lead tin selenide (PbSnSe2) (R-3m), (11-20) surface, 8.7 Å thick film by SevenNet-l3i5 (machine-learned potential) => surface energy 0.19 J/m2
Hg3S2Se (010) surface (Cm), 12.6 Å thick film by DFT-PBEsol => surface energy 0.20 J/m2
2H-elemental silver (0001) surface, 11.8 Å thick film by DFT-PBEsol => surface energy 0.98 J/m2; vs expt.: Ag (Fm-3m): mean surface energy = 1.14 J/m² (crystal-vapor)
LaYSi (I4/mmm), (100) surface, 8.9 Å film by optB88-vdW (remark: doubtful: it includes the strain energy of another functional's geometry) => surface energy 1.12 J/m2
Ti2GeSi3 (C2), (100) surface, 4.2 Å film by DFT-PBE (remark: doubtful: it includes the strain energy of another functional's geometry) => surface energy 1.55 J/m2
indium(III) sulfide (10-11) surface (R-3c), 8.2 Å thick film by DFT-PBE => surface energy 0.06 J/m2
niobium carbide (Nb4C3) (R-3m), (11-20) surface, 6.2 Å thick film by DFT-r2SCAN => surface energy 3.26 J/m2
α-calcium fluoride (111) surface, 6.4 Å thick film by PET-MAD-S 1.6 (machine-learned potential) => surface energy 0.50 J/m2; vs expt.: surface energy = 0.45 J/m² (single crystal, (111) face, low temperature, cleavage)
L10 CuAu (110) surface, 12.0 Å thick film by PET-MAD-S 1.6 (machine-learned potential) => surface energy 1.31 J/m2
hexagonal close-packed titanium (10-10) surface, 20.1 Å thick film by DFT (LDA) (remark: doubtful: it includes the strain energy of another functional's geometry) => surface energy 2.33 J/m2; vs expt.: Ti (P63/mmc): mean surface energy = 1.7 J/m²
Ta-Mn-Ir-Al compound TaMnIrAl (F-43m), (110) surface, 4.3 Å thick film by DFT (LDA) (remark: doubtful) => surface energy 2.75 J/m2
c-boron arsenide (110) surface, 11.9 Å thick film by RPBE => surface energy 1.28 J/m2
Fe-Co-Ni compound Fe5Co2Ni3 (P2/m), (110) surface, 8.5 Å thick film by EAM (force field) => surface energy 1.86 J/m2
titanium monosilicide (100) surface (Cmmm), 10.9 Å thick film by DFT-PBE => surface energy 1.58 J/m2
iron trigallide (100) surface (P42/mnm), 6.2 Å thick film by DFT-PBEsol (remark: doubtful) => surface energy 1.98 J/m2
Hf2GeSi3 (C2), (100) surface, 4.4 Å film by DFT-PBEsol => surface energy 1.68 J/m2
ordered Zr1.5Ti0.5N (010) surface (Amm2), 15.4 Å thick film by DFT-PBE => surface energy 2.13 J/m2
A-type scandia (0001) surface, 16.7 Å thick film by DFT-PBE (remark: doubtful: it includes the strain energy of another functional's geometry) => surface energy 0.35 J/m2
WC-type tungsten mononitride (11-20) surface, 4.3 Å thick film by DFT (LDA) => surface energy 2.43 J/m2
MgNiO2 (R-3m), (11-20) surface, 7.4 Å film by rigid-ion Morse (force field) => surface energy 2.04 J/m2
fcc palladium (110) surface, 9.6 Å thick film by DFT-PBE (remark: doubtful: it includes the strain energy of another functional's geometry) => surface energy 1.58 J/m2; vs expt.: Pd (fcc, Fm-3m): mean surface energy = 2.1 J/m²
alpha-lithium aluminum oxide (11-20) surface (R-3m), 5.7 Å thick film by DFT-PBE => surface energy 1.90 J/m2
AuGa2 (Fm-3m), (111) surface, 10.5 Å film by DFT-PBE (remark: doubtful: it includes the strain energy of another functional's geometry) => surface energy 0.65 J/m2
NaRbHI (110) surface (P4mm), 9.2 Å thick film by AM05 => surface energy 0.09 J/m2
Mg5In (P-62m), (10-10) surface, 14.4 Å film by PET-OMat-S (machine-learned potential) => surface energy 0.66 J/m2
Ru-Ni-Al compound RuNiAl2 (P4/mmm), (110) surface, 4.2 Å thick film by PET-OMat-S (machine-learned potential) => surface energy 1.96 J/m2
cesium cadmium fluoride (Cs2CdF4) (I4/mmm), (001) surface, 7.4 Å thick film by DFT-PBE => surface energy 0.11 J/m2
Zr2Rh (I4/mcm), (101) surface, 8.4 Å film by DFT-PBEsol => surface energy 1.94 J/m2
Ga2AlP3 (P3m1), (11-20) surface, 7.7 Å film by DFT-PBEsol => surface energy 0.91 J/m2
Fe-Co-Ni compound Fe2CoNi (P4/mmm), (110) surface, 6.1 Å thick film by BLYP (remark: doubtful: it includes the strain energy of another functional's geometry) => surface energy 1.55 J/m2
chalcopyrite magnesium silicon nitride (110) surface (I-42d), 6.5 Å thick film by DFT-r2SCAN (remark: doubtful: it includes the strain energy of another functional's geometry) => surface energy 2.23 J/m2
titanium vanadium tungsten nitride (TiVW2N2) (Imm2), (100) surface, 4.2 Å thick film by r2SCAN+rVV10 (remark: doubtful: it includes the strain energy of another functional's geometry) => surface energy 2.28 J/m2